Calculated properties

With MS-PBEl, we obtain for tetragonal BaO6Sc2Sn (P4/mmm) (lattice parameters set to BaAl2SnO6 values) a density of states within about 0.2 eV of the Fermi energy of 0.305 states/eV per atom.
With hybrid DFT (HSE06), we obtain for monoclinic KO3Ru (P21/c) (-0.5% (001) biaxial strain) a net spin moment of 0.2 μB/atom.
With DFT (PBEsol), we obtain for orthorhombic BaIn2Ir (Cmcm) a density of states within about 0.2 eV of the Fermi energy of 0.483 states/eV per atom.
With DFT (r2SCAN), we obtain for Ni5Ge2Si3 (P2/m) (at 4.5 GPa) a calculated bandgap energy of 0.0 eV.
Calculations on HgScAu (P63/mmc) with hybrid DFT (HSE06) yield an E_f of -0.6 eV per atom.
Calculations on trigonal Cd4Se7TeZn4 (P3m1) (+4.5% [11-20]/[0001] shear strain) with hybrid DFT (HSE06) yield a calculated bandgap energy of 0.7 eV.
With PET-OMat-S (machine-learned potential), we obtain for tetragonal AgAu4La2Sn3 (P-4m2) an E_f of -0.6 eV per atom.
Calculations on rhombohedral AgBrO2Sr2 (R-3m) with SCAN yield an E_f of -2.3 eV per atom.
Calculations on trigonal S6SnTaTi (P3m1) with HSE06+D3(BJ) yield a cell volume per atom of 19 Å³ per atom.
With hybrid DFT (HSE06), we obtain for cubic Mo4PtRh (F-43m) (remark: doubtful: it includes the strain energy of another functional's geometry) an E_f of 0.2 eV per atom.
Calculations on orthorhombic Cl4InNa2Tl (Imma) (lattice parameters set to Na2TlInBr4 values) with hybrid DFT (HSE06) yield a calculated direct gap Eg,dir of 4.077 eV.
With RPA@r2SCAN, we obtain for tetragonal AlInTe2 (I4/mcm) an E_f of -0.5 eV per atom.
Calculations on tetragonal AuLaPb2Pt (P4/nmm) with DFT (r2SCAN) yield a density of states within about 0.2 eV of the Fermi energy of 0.419 states/eV per atom.
Calculations on tetragonal AsFeO6Sr2 (I4/m) (FM ordering) with PBEsol+SOC yield a largest single-site spin moment (m_max) of 3.906 μB and a maximum absolute local orbital moment of 0.020 μB.
Calculations on VNi7 (P-6m2) with DFT (PBEsol) yield an elastic modulus C33 of 426.0 GPa, an elastic modulus C44 of 71.11 GPa, a νH of 0.329, a longitudinal sound speed in the polycrystalline material of 6.303 km/s, a shear sound speed (polycrystalline) of 3.183 km/s and a Debye temperature from elastic wave velocities of 484.4 K.
With PBEsol+SOC, we obtain for rhombohedral Ni4Ti (R-3m) a density of states within about 0.2 eV of the Fermi energy of 1.497 states/eV per atom, a largest single-site spin moment (m_max) of 0.577 μB and a maximum absolute local orbital moment of 0.047 μB.
Calculations on rhombohedral S6Se2TiZr3 (R-3m) with DFT (r2SCAN) yield an E_f of -1.7 eV per atom.
With DFT (PBEsol), we obtain for monoclinic Cu2S2Se2TiZn (C2) a cell volume per atom of 20 Å³ per atom.
With OFR2, we obtain for Mn2C (Pnnm) (spins up-up-down-down) a density of states within about 0.4 eV of the Fermi energy of 1.046 states/eV per atom.
With hybrid DFT (HSE06), we obtain for hexagonal Co3Hf2Si (P63/mmc) a bulk elastic modulus of 205 GPa.
With DFT (LDA), we obtain for orthorhombic Ir2Nb3Zr3 (Pmm2) a density of states within about 0.2 eV of the Fermi energy of 0.855 states/eV per atom.
Calculations on rhombohedral Pb4STe3 (R-3m) (+3% (0001) biaxial strain) with PET-MAD-S 1.6 (machine-learned potential) yield an energy relative to the unstrained structure of 9.341 meV atom⁻¹ and a mean in-plane stress σ∥ (positive = tensile) of 1.468 GPa.
Calculations on monoclinic C6HfZr5 (C2/m) with DFT (r2SCAN) yield a minimum distance from C to its nearest neighbors of 2.334 angstrom and a longest C bond length in the first coordination shell of 2.363 angstrom.
Calculations on monoclinic CaLa3Pt2Si2 (Cm) with PET-MAD-S 1.6 (machine-learned potential) yield a cell volume per atom of 25 Å³ per atom.
With DFT (r2SCAN), we obtain for rhombohedral Cu3NbSeTe3 (R3m) a cell volume per atom of 26 Å³ per atom.
Calculations on orthorhombic GaIn3Sb4 (I212121) with DFT (r2SCAN) yield a cell volume per atom of 34 Å³ per atom.
Calculations on MnIr2Al3 (P4/mmm) with DFT (r2SCAN) yield a net spin moment of 0.5 μB/atom.
With hybrid DFT (HSE06), we obtain for rhombohedral CdCl6MnNa2 (R3) a largest single-site spin moment (m_max) of 4.560 μB.
Calculations on monoclinic CaCl2O6 (C2/c) (lattice parameters set to CaO6Br2 values) with DFT (PBEsol) yield a calculated direct gap Eg,dir of 4.855 eV.
With PBEsol+U, we obtain for Sr2NiF6 (P-3m1) (remark: doubtful) a conduction-band effective mass of 4.57 m0.
Calculations on monoclinic C2Cr2MoW (Pm) with hybrid DFT (HSE06) yield a lowest q = 0 optical phonon frequency ν_opt (minus sign if imaginary) of 150.1 1/cm.
Calculations on Cd5Zn3S7Te (Cm) with DFT (PBEsol) yield a cell volume per atom of 24 Å³ per atom.